Simulation summary

## MnSc2Se2S2 (Imma), (103) surface
DFT (r2SCAN) results
surface energy: 0.70 J/m2

## SnGeO4 (Cmmm), (110) surface
DFT (r2SCAN) results
surface energy: 1.29 J/m2